Computed values

* amorphous Ni0.78Hf0.17Ca0.05: r²SCAN (remark: a learned potential made the glass; the density missed its lab check) mean coordination by solid-angle shells 11.910, mean bond length by solid-angle shells 2.621 Å
* amorphous Ni0.48Zr0.27P0.25: r²SCAN (remark: a learned potential made the glass; the density missed its lab check) mean coordination by solid-angle shells 11.157, mean bond length by solid-angle shells 2.667 Å
* amorphous Co0.79Y0.21: r²SCAN (remark: a learned potential made the glass; the density missed its lab check) mean coordination by solid-angle shells 11.980, mean bond length by solid-angle shells 2.724 Å
* amorphous Zr0.62Ti0.12Si0.26: r²SCAN (remark: a learned potential made the glass; the density missed its lab check) mean coordination by solid-angle shells 11.997, mean bond length by solid-angle shells 3.085 Å